Computed values

## cubic RhAl (Pm-3m, #221), dissolved Ge, rich limits from the elemental reference phases or the onset of spontaneous vacancy formation, neglecting secondary compound phases
r2SCAN meta-GGA results
remark: this method missed its lab check; this route is in doubt
activation energy for Rh-vacancy-mediated diffusion at equilibrium under Rh-rich conditions, referenced to the most stable site: 9.06 eV
equilibrium activation energy for diffusion by the Al vacancy mechanism, relative to its most stable site (Rh-rich limit): 1.90 eV
equilibrium activation energy for diffusion by the Rh vacancy mechanism, relative to its most stable site (Al-rich limit): 3.72 eV
activation energy for Al-vacancy-mediated diffusion at equilibrium under Al-rich conditions, referenced to the most stable site: 3.69 eV